Calculated properties

NaAl(CO3)(OH)2 [Imma] was studied in DFT-HSE06, where its computed minimum direct band gap equals 7.38 eV.
Within HSEsol, beta-Ag2CdI4 [I-42m, tetragonal] is found to have a computed minimum direct band gap of 2.82 eV, a ρ of 5.31 g cm⁻³ and a formation energy with respect to competing phases of -2 meV per atom.
BaFeNO [Cmcm, orthorhombic] was studied in r2SCAN+rVV10, where its computed minimum direct band gap equals 1.59 eV.
Within DFT-HSE06, Sc2ZrCl4 (scandium zirconium chloride) [Cm, monoclinic] is found to have a computed minimum direct band gap of 1.02 eV.